Calculated properties

Crystal; Symmetry; Theory; Remark; ΔE_f [eV/atom]
Al3Ga5Si4O20; P1; SevenNet-0 (machine-learned potential); -; -2.5
CsAlSe3; Cc; PBEsol+SOC; doubtful: it includes the strain energy of another functional's geometry; -0.9